Computed values

gas-phase intermediate on the protolysis route from Rh(CH2CHCH2)(CO)2 + PH3 to Rh(PH2)(CO)2 + CH3CHCH2, S = 0, has the new Rh–P bond and the Rh–C bond to be cleaved, lacks the other reacting bonds
functional: ωB97X-D3(BJ)
Rh-C distance (bond that the reaction breaks): 2.17 Å
Rh-C Mayer bond order (bond that the reaction breaks): 1.55
H-P distance (bond that the reaction breaks): 2.60 Å
H-P Mayer bond order (bond that the reaction breaks): 0.07
Rh-P distance (bond that the reaction forms): 2.38 Å
Rh-P Mayer bond order (bond that the reaction forms): 0.90